Simulation summary

formula, symmetry, case, theory, remark, result
In2Ga3AuSb6, P3m1, -, GGA-PBE, -, volume 32.5 Å³ per atom
silicon carbide, P-6m2, starting from the WC-type structure, LAK, doubtful: it includes the strain energy of another functional's geometry, energy relative to the P-6m2 structure 1096 meV/atom
Co2NiSi6, Immm, -, r²SCAN, -, density of states within about 0.2 eV of the Fermi level 0.221 states/eV per atom
Sc2Sn2S5, -, "nanosheet, lattice parameters set to Sc2Ge2S5 values", GGA-PBEsol, -, density of states within about 0.2 eV of the Fermi level 0.134 states/eV per atom